* TiNbCo2Cu (space group Pmc21): hybrid DFT (HSE06) calculated band gap 0.00 eV
* CaAl2Te4, (100) thin film, roughly 12 angstroms thick, using the ordered phase's crystallographic axes, outermost tellurium atoms replaced by selenium: HSE12 calculated band gap 2.85 eV